DFT results

DFT (r2SCAN) run on rhombohedral In1 La1 Ni2 (R-3m, #166) finished: volume = 20.1 Å³ per atom
PET-OMat-S (machine-learned potential) run on Ta2Ir5Co (Amm2) finished: formation energy = -0.60 eV per atom
hybrid DFT (HSE06) run on monoclinic Cd2 Sn2 Sr1 (P2_1/m, #11), same cell size and shape as SrZn2Sn2 finished: density of states within about 0.2 eV of the Fermi level = 0.134 states/eV per atom
MACE-MPA-0 (machine-learned potential) run on monoclinic Ba1 O6 Sn1 Ti2 (Cm, #8) (remark: without LO-TO splitting) finished: highest zone-center phonon = 640 cm⁻¹